Computed values

We ran LDA on a neutral Sb vacancy (next to 1 Al and 3 In) in In3AlSb4 in C2 (48-atom cell, from the pure elements) (remark: doubtful: it includes the strain energy of another functional's geometry) and found that its formation energy is 2.73 eV.